Formula, System, Functional, Remark, Areal density of contacts between hafnium in the film and oxygen in the electrode [per nm²], Shortest contact distance between film Hf and electrode O atoms [angstrom], "Average Hf–O contact length (Hf in the film, O in the electrode) [angstrom]", Areal density of contacts between zirconium in the film and iridium in the electrode [per nm²], Shortest contact distance between film Zr and electrode Ir atoms [angstrom], "Average Zr–Ir contact length (Zr in the film, Ir in the electrode) [angstrom]"
short-circuited IrO2(100)/Hf0.5Zr0.5O2(001)/IrO2(100) capacitor with a polar Pca2_1 film and O-terminated electrodes, "8 cation planes thick, ordered alloy, rutile IrO2 strained to fit the film, abrupt single-domain model, polarization counted from cubic fluorite, at the interface that the polarization points away from", r2SCAN+rVV10, not checked against measurements; the film became distorted at an interface; the film reconstructed here, 6.3, 2.14, 2.40, 7.6, 2.87, 3.38